First-principles data

compound  space group  case  theory  volume [Å³/atom]
1T-HfSe2  P-3m1, no. 164  2 GPa  PBE+D3(BJ)  23.0
TaIrO4  Cmmm, no. 65  -  r2SCAN  11.3
Ga5AsSb4  P4/mmm  -  PET-OMAD-S (machine-learned potential)  21.8
MgZn2O3  P3m1, no. 156  16 GPa  rigid-ion Morse (force field)  10.8
PdNiGeSi  Pm, no. 6  -  PBE  14.5
MoWN2  P3m1, no. 156  ε_biax = -1% in the (10-10) plane  PBE  10.0
HfTiSi2  P2_1/m, no. 11  -0.8% strain applied along the [001] axis  MACE-MPA-0 (machine-learned potential)  16.0
In2GaPAs2  I-4m2, no. 119  -  PBE+D3(BJ)  25.6
BaEuAl8  Cmmm  -  PBE  22.5
CoRuGeSi  P4mm, no. 99  -  PET-OMat-S (machine-learned potential)  13.1
Ga3B3N5As  P3m1  -  rev-vdW-DF2  10.1
Cu2GaScO4  P-3m1, no. 164  -  SevenNet-0 (machine-learned potential)  12.2